First-principles data

| Formula | Case | Functional | Remark | Log10 of the uptake rate on Mo(110) over that on hydroxylated cristobalite (250 °C) | Log10 of the uptake rate on Mo(110) over that on hydroxylated cristobalite (400 °C) | Log10 of the uptake rate on Mo(110) over that on hydroxylated cristobalite (550 °C) |
|---|---|---|---|---|---|---|
| bare Mo(110) versus α-cristobalite SiO2(101) with 4.9 single silanols per nm² | initial uptake of MoO2Cl2 after the inhibitor (dimethylamino)trimethylsilane (100 Pa; a full layer wherever it stays), precursor at 10 Pa | transition-state theory on r2SCAN+rVV10 (no better than guessing on published processes) | this method missed its lab check on sticking probabilities; first steps on ideal surfaces, not a film's selectivity; this approach missed its lab check on selectivity; uptake on Mo(110) may be too high; uptake on hydroxylated cristobalite may be too high | 11.3 | 10.1 | 9.3 |